When NiPdSi₄ [R3̄m] is calculated with r2SCAN meta-GGA, the density of states within about 0.2 eV of the Fermi energy is 0.313 states/eV per atom.
We ran DFT (PBEsol) on a Pt₄Ir(001) slab [I4/m] (5.9 Å thick film) and found that its density of states within about 0.2 eV of the Fermi energy is 1.824 states/eV per atom.